Simulation summary

r2SCAN+SOC run on Au₄Pd₃Y (C2/m, monoclinic), Yᵢ× center, pure-element reservoirs, 32-atom supercell (remark: doubtful: it includes the strain energy of another functional's geometry) finished: E_f = -1.49 eV